formula, case, method, remark, result
SiO2 on a Si(110) substrate, "Si dangling bond (backed by three Si, a centre of the Pb family) with added OH near the interface, Si side of interface 2, d = 0.8 Å", hybrid DFT (HSE06), "one site in one model; the site was built around H, so may be tight; a lower structure may be missing; not checked against measurements", "EB vs. free OH radical, positive if bound, constant charge 0 4.28 eV; Eb(OH) relative to the isolated OH radical, Eb > 0 if bound, EF = EV of Si 4.12 eV; Eb relative to an isolated OH radical (positive if bound), EF at midgap of Si 4.28 eV; Eb (>0 bound, free OH radical reference) with EF at the CBM of Si 4.28 eV"
Ge dangling bond (backed by two Si and one Ge) with added OH near the interface of SiO2 on relaxed Si0.5Ge0.5(001), 0.9 Å from interface 1 on the Si0.5Ge0.5 side, hybrid DFT (HSE06), "one site in one model; the site was built around H, so may be tight; a lower structure may be missing; the passivant also bonds to other atoms; its rebonding leaves an atom further out short of a bond; not checked against measurements", "EB vs. free OH radical, positive if bound, constant charge +1 3.72 eV"